Simulation summary

FeO [C2/c, #15] (gap: HSE06, wavelength: 589, thickness: 500) was studied in an independent-particle absorption spectrum (r2SCAN+U, shifted to HSE06's gap), where its calculated absorption onset offset E_onset − E_g equals 1.16 eV, its polarization anisotropy of the absorption onset equals 0.28 eV, its abs. coeff. (589 nm) equals 0.00 per μm, its maximum theoretical power conversion efficiency (PCE) of a solar absorber layer 500 nm thick equals 1.9 %, its index of refraction at 589 nm equals 2.26 and its birefringence at 589 nm equals 0.071. Measurements on FeO (wüstite, Fm-3m) find a refractive index of 2.32 (at 589 nm).

Within DFT (PBE), LiCa2AlSn2 [Pmc2_1, #26] is found to have a formation energy per atom of -0.54 eV atom⁻¹.

Ag3VS4 [Pmn21] was studied in r2SCAN+rVV10, where its minimum of the donor d character at the valence band edge and the acceptor d character at the conduction band edge equals 27 %.

Within r2SCAN meta-GGA, Sm2CoCrO6 [P21/c] is found to have an average volume per atom of 10.9 A^3/atom.

Within r2SCAN meta-GGA, Ba2Mn4GeP3 [P4mm, #99] is found to have a formation energy per atom of -0.87 eV atom⁻¹.

Within r2SCAN meta-GGA, Sc2HfZr2Pt5 [Cmcm, #63] is found to have a density ρ of 12.58 g/cm³, a cohesive energy per atom of 6.66 eV atom⁻¹ and a DOS(E_F) of 0.63 per eV per atom.

Sm2MnN3 [Immm, #71] was studied in DFT (PBE), where its G equals 100 GPa and its modulus of elasticity equals 247 GPa.

CrO(SO4) [P-1] (element: Cr) was studied in PBEsol+U+V (U and V by linear response), where its largest magnetic moment on any atom calculated with PBEsol+U+V equals 2.20 Bohr magnetons.

Within r2SCAN meta-GGA, UPd5Al2 [I4/mmm] is found to have a density ρ of 10.62 g/cm³, an energy above the lowest-energy combination of other phases of 2 meV per atom, a cohesive energy per atom of 4.94 eV atom⁻¹ and a DOS(E_F) of 0.62 per eV per atom.

Cs2SrMgH6 [Fm-3m, #225] was studied in derived from G0W0 with the Bethe-Salpeter equation (from r2SCAN), where its calculated abs(E_g,opt − 5.2 eV) equals 0.48 eV.

Within r2SCAN+U, CaFeO2Br [C2/m, #12] is found to have a formation energy per atom of -2.24 eV atom⁻¹.

Within vdW-DF3-opt2, Li2SnBr6 [R-3, #148] is found to have a formation energy per atom of -1.08 eV atom⁻¹.

Pb2MgF6 [I4/mmm, #139] was studied in r2SCAN meta-GGA, where its formation energy per atom equals -2.98 eV atom⁻¹.

Within r2SCAN meta-GGA, Bi2UO6 [P-3m1] is found to have a density ρ of 9.99 g/cm³ and a cohesive energy per atom of 5.21 eV atom⁻¹.

Mn3FeSe5 [P1, #1] was studied in r2SCAN meta-GGA, where its largest local moment equals 4.08 Bohr magnetons, its saturation magnetic polarisation J_s equals 0.47 T, its modulus of the electron spin polarization P(E_F) equals 100 % and its energy of the lowest non-ferromagnetic order relative to the ferromagnetic state equals -189 meV per magnetic atom.

Within r2SCAN meta-GGA, LiGdO2 [Pnma] is found to have a largest local moment of 6.83 Bohr magnetons, a saturation magnetic polarisation J_s of 0.00 T and an energy of the lowest non-ferromagnetic order relative to the ferromagnetic state of -3 meV per magnetic atom.

Within HSEsol, MgZn2P2 [F-43m, #216] is found to have a calculated min. direct gap of 0.98 eV and a density ρ of 3.77 g/cm³.

Ba2HgBi6 [Fm-3m, #225] was studied in r2SCAN+rVV10, where its average volume per atom equals 34.7 A^3/atom.

Cs2UO4 [I4/mmm, #139] (spin-restricted) was studied in r2SCAN+rVV10, where its formation energy per atom equals -2.89 eV atom⁻¹. As measured, Cs2UO4 (I4/mmm) has a formation enthalpy of -2.856 eV/atom (298 K).

Nb9O18I10 [C2/m, #12] was studied in HSE06 hybrid DFT, where its calculated E_gap equals 1.39 eV.

Within r2SCAN+U, LaNdFe2O6 [Pmc2_1, #26] is found to have an average volume per atom of 12.1 A^3/atom.

Within HSE06 hybrid DFT, Ba3NF3 [Pm-3m, #221] is found to have a formation energy per atom of -2.64 eV atom⁻¹.

Na2MnTiS4 [P2/m, #10] was studied in r2SCAN meta-GGA (remark: the magnetic order is undecided), where its net magnetic moment μ equals 0.62 μB/atom.

Within r2SCAN meta-GGA, Cs2K2Ni3In5 [P-3m1, #164] is found to have a formation energy per atom of -0.18 eV atom⁻¹.

Within r2SCAN+rVV10, K3GdF6 [P-3m1, #164] (remark: the magnetic order is undecided) is found to have a largest local moment of 6.83 Bohr magnetons, a saturation magnetic polarisation J_s of 0.48 T and an energy of the lowest non-ferromagnetic order relative to the ferromagnetic state of 0.0 meV per magnetic atom.

YTh3As4 [Pm-3m, #221] was studied in r2SCAN meta-GGA, where its density ρ equals 8.45 g/cm³, its energy above the lowest-energy combination of other phases equals 8 meV per atom, its cohesive energy per atom equals 5.82 eV atom⁻¹ and its DOS(E_F) equals 0.46 per eV per atom.

VCoB8 [P2/m, #10] was studied in r2SCAN meta-GGA, where its average volume per atom equals 7.4 A^3/atom.

Within r2SCAN meta-GGA, Pd6Ag2B [P-3m1] is found to have a net magnetic moment μ of 0.00 μB/atom.

Within r2SCAN meta-GGA, CmTa4C5 [C2/m] is found to have a G of 178.8 GPa and a modulus of elasticity of 436 GPa.

Ra5O(O2)F6 [Cm] was studied in HSE06 hybrid DFT, where its calculated min. direct gap equals 4.86 eV.

FeVN2 [P6_3/mmc, #194] was studied in r2SCAN meta-GGA, where its average volume per atom equals 8.5 A^3/atom.

Within r2SCAN meta-GGA, LaRu2As2 [I4/mmm, #139] is found to have a formation energy per atom of -0.86 eV atom⁻¹.